## SiF<sub>2</sub> surface species on C54-TiSi<sub>2</sub>(131) with Si and Ti in the outermost layer (axis lengths a < b < c)
detailed balance with unit sticking on r²SCAN+rVV10//rev-vdW-DF2 results
remark: the same calculation in rev-vdW-DF2 missed its lab check on binding energies
log10(k<sub>d</sub>/s⁻¹) for desorption at 200 °C: -13.8
log10(k<sub>d</sub>/s⁻¹) for desorption at 300 °C: -8.4
log10(k<sub>d</sub>/s⁻¹) for desorption at 400 °C: -4.7

## monoclinic hafnium(IV) oxide (No. 14), oxygen divacancy (V<sub>O</sub>–V<sub>O</sub>), in its lowest form at each charge
HSE06 results
remark: not checked against measurements
lowest eigenvalue of the elastic dipole tensor in charge state 0 (positive for lattice expansion): -4.6 eV
intermediate eigenvalue of the elastic dipole tensor in charge state 0 (positive for lattice expansion): -1.9 eV
maximum eigenvalue of the elastic dipole tensor P<sub>ij</sub> for q = 0 (positive = expansive): -0.9 eV

## SiOCH model surface of methylated a-SiO<sub>2</sub> (2.8 Si-CH<sub>3</sub>/nm², 1.4 OH/nm²), reaction O-H* + Hf(NMe2)4 → O-Hf(NMe2)3* + HNMe2 (Hf(NMe2)4 = tetrakis(dimethylamido)hafnium) at a full inhibitor layer of (dimethylamino)trimethylsilane (bound by SiMe3(NMe2) + H* → SiC3H9* + C2H7N; 0.7 per nm²), 1.45 nm² cell
ωB97M-V//r²SCAN+rVV10 results
remark: not checked against measurements; one patch of a glass that a learned potential made; the slab may have a lower form; the top may be a constrained point on the way into the layer
TS energy relative to separated reactants: -0.39 eV

## clean Ru(0001), reaction Ru(chd)(CO)3 → Ru(chd)(CO)2* + CO* (Ru(chd)(CO)3 = tricarbonyl(1,3-cyclohexadiene)ruthenium) at a full inhibitor layer of pyridine (bound by pyridine → pyridine*; 2.5 per nm²), 1.57 nm² cell
optB88-vdW//r²SCAN+rVV10 results
remark: not checked against measurements; the inhibitors move aside, over an unknown barrier; the top may be a constrained point on the way into the layer
TS energy relative to separated reactants: 0.70 eV
change in transition-state energy due to the inhibitor (inhibited − uninhibited, most favorable site on each): 3.92 eV

## amorphous InGaZnO4 of low density (5.24 g/cm³), O atom (bonded to 4 In; 3.95 Å from the defect) at an O vacancy (charge 0; the missing O was bonded to 2 In and 2 Zn; nearest metals In at 1.7 Å, Zn at 1.9 Å, In at 2.1 Å, Zn at 2.1 Å and Ga at 3.4 Å)
LAK on r²SCAN geometries results
remark: such values missed their lab check; a learned potential made the glass
NQCC C_Q for ¹⁷O: -2.12 MHz

## Si(100)-(2×1), with one H on each dimer atom, etch step (*Si)2(*SiH)SiH + H2O2(g) → (*Si)(*SiH)SiH(OH) + *Si(OH) (H2O2 breaking the Si-Si back bond), 1.18 nm² cell
RPBE//r²SCAN+rVV10 results
remark: not checked against measurements
initial-state adsorption energy E<sub>ads</sub> (negative values indicate binding): 0.14 eV
reaction energy with the separated reactants as the zero of energy: -3.15 eV

## Ta(NH<sub>2</sub>)Cl<sub>5</sub>* → Ta(NH)Cl<sub>5</sub>* + H* on the N-terminated ε-TaN(10-11) surface
rev-vdW-DF2 results
remark: this method puts whole depositions too far uphill
ΔE<sub>rxn</sub> (species adsorbed separately): -1.96 eV

## amorphous mixed oxide of indium, gallium and zinc in the atomic proportions 2:3:1, O atom (bonded to 2 In, 1 Ga and 1 Zn at 1.95 to 2.26 Å), defect-free, quenched sample 2
r²SCAN results
remark: such values missed their lab check; a learned potential made the glass
NQCC C_Q for ¹⁷O: 2.52 MHz
EFG asymmetry parameter η: 0.02

## magnesium monoxide (MgO), Co dopant on a Mg site (Co<sub>Mg</sub>)
G0W0@r²SCAN + r²SCAN relaxation energies results
remark: less sure for a partly filled d or f shell; the host's gap may be too narrow; not converged with the cell's size; not checked against measurements
(+1/+2) double donor level above the valence band: 1.28 eV

## a-Si<sub>3</sub>N<sub>4</sub> surface bearing 4.3 NH<sub>2</sub> groups and 4.3 NH groups per nm², tris(tert-butoxy)(hydroxy)silane adsorbed, 1.16 nm² cell
transition-state theory on optB88-vdW//r²SCAN+rVV10 results
remark: not checked against measurements; crowded by its periodic images; one patch of a glass that a learned potential made; the slab has a lower form
activation energy for molecular desorption from the Arrhenius equation at 250 °C: 1.60 eV
decadic logarithm of the molecular desorption rate constant in s⁻¹ at 150 °C: 0.6
decadic logarithm of the molecular desorption rate constant in s⁻¹ at 250 °C: 4.2
decadic logarithm of the molecular desorption rate constant in s⁻¹ at 350 °C: 6.7
decadic logarithm of the molecular desorption rate constant in s⁻¹ at 450 °C: 8.4

## 4H-carborundum (No. 186), H–N complex (H<sub>i</sub>–N<sub>i</sub>), 4H polytype, charge 0, Cs symmetry, local vibrational mode: the 4th highest of 8, a bend or wag of H across its bond to C
r²SCAN results
vibrational frequency in the harmonic approximation: 1122 cm^-1
harmonic vibrational frequency with carbon-13 substituted for carbon-12 at a neighbouring site 1.09 Å from the defect's hydrogen atom: 1115 cm^-1

## monoclinic ZrO2 (P21/c), Au on Zr's site, in its lowest form at each charge
DD-r²SCAN results
remark: the supercell may bias an open shell's anisotropy; not checked against measurements
lowest eigenvalue of the elastic dipole tensor in charge state +2, with the Fermi level at the VBM (positive for lattice expansion): -9.4 eV
intermediate principal double-force moment of the defect (elastic dipole, positive = expansive), charge +2, Fermi level at the top of the valence band: 3.6 eV
P<sub>1</sub> in the +2 charge state for E<sub>F</sub> = E<sub>v</sub> (elastic dipole principal values ordered P<sub>1</sub> ≥ P<sub>2</sub> ≥ P<sub>3</sub>, positive for dilatation of the crystal): 5.2 eV